Compound, Symmetry, Case, Method, Remark, Atomic spin population (Voronoi partitioning) [electrons]
monoclinic zirconium dioxide, P2_1/c, "H–F defect pair (H_i–F_i), charge -1, spin 1/2, about C1 symmetry, nucleus: Zr with 7 O at 2.06 to 2.28 Å, 3.34 Å from the atom with the most spin", DD-PBE0 on HSE06 geometries, this charge is never the stable one, 0.036
zinc-blende SiGe, F-43m, "vacancy–P defect pair (V_Si–P_Ge), an ordered alloy, charge 0, spin 1/2, about Cs symmetry, nucleus: Ge with 3 Si at 2.40 Å, with the most spin", PBEsol on HSE06 geometries, -, 0.306
monoclinic HfO2, P21/c, "S on O's site, charge -1, spin 1/2, on the O site with 3 Hf at a mean 2.08 Å, about C1 symmetry, nucleus: Hf with 7 O at 2.05 to 2.24 Å, 3.31 Å from the atom with the most spin", DD-PBE0 on HSE06 geometries, -, 0.035
diamond cubic silicon, -, "Te-vacancy complex (V_Si–Te_Si), charge +1, spin 1/2, about Cs symmetry, nucleus: Si with 4 Si at 2.35 to 2.36 Å, 3.83 Å from the atom with the most spin, mean of 2 alike", DD-PBE0 on HSE06 geometries, -, 0.038
4H-SiC, P63mc, "interstitial Ti, 4H polytype, charge 0, spin 1, about Cs symmetry, nucleus: Si with 4 C at 1.79 to 1.99 Å and 1 Ti at 2.22 Å, 2.22 Å from the atom with the most spin, mean of 2 alike", DD-PBE0 on HSE06 geometries, the ground state is unsure, 0.059
quartz (silicon dioxide), P3_221, "Fe in an interstitial position, charge +2, spin 2, about C1 symmetry, nucleus: Si with 4 O at 1.60 to 1.68 Å, 3.6 Å from the atom with the most spin", PBEsol on HSE06 geometries, -, 0.003
zinc-blende indium(III) phosphide, F-43m, "In monovacancy, charge -2, spin 1/2, about C3v symmetry, nucleus: In with 4 P at 2.53 to 2.60 Å, 6.37 Å from the atom with the most spin, mean of 3 alike", DD-PBE0 on HSE06 geometries, -, 0.006
beta-silicon nitride, -, "O–vacancy defect pair (O_i–V_Si), charge -3, spin 1/2, about Cs symmetry, nucleus: Si with 4 N at 1.62 to 1.79 Å, 4.82 Å from the atom with the most spin", PBEsol on HSE06 geometries, -, 0.003